Computed values

Q: What does r2SCAN+rVV10 give for a top Hf atom (originally bonded to 6 F) carrying 2 C2H5 (the surface has 2 F fewer) on HfF4 surface with (100) orientation (A = 1.52 nm² per surface cell)?
A: The Bader partial charge on the hafnium atom is 2.61 e, the total Bader charge of the ligands is -0.98 e, the displacement of the Hf atom away from the surface is 0.18 angstrom, the smallest bond length linking the hafnium atom to the surface is 2.16 angstrom and the number of unbroken bonds between the Hf atom and the surface is 5.

Task: estimate the r2SCAN+rVV10 result for a top Hf atom (originally bonded to 4 O and 3 Cl) carrying 1 NH3 on chlorinated monoclinic HfO2(-111), with 9.2 Cl per nm² (1.31 nm² cell) (remark: includes the strain of a crowded layer).
Answer: Bader partial charge on the hafnium atom 2.50 e, total Bader charge of the ligands 0.11 e, displacement of the Hf atom away from the surface 3.70 angstrom, smallest bond length linking the hafnium atom to the surface 2.46 angstrom and number of unbroken bonds between the Hf atom and the surface 3